Computed values

gas-phase reaction W(tBu)F5 → WF5 + tBu
functional: PBE0-D3(BJ)
W-C distance to the leaving ligand in the reactant: 2.162 Å
total Wiberg-Mayer bond order to the leaving ligand: 0.80
relaxed force constant of the bond that breaks: 229 N/m
Bader charge on the leaving ligand in the reactant: -0.10 e
electronic dissociation energy to unrelaxed fragments: 279 kJ/mol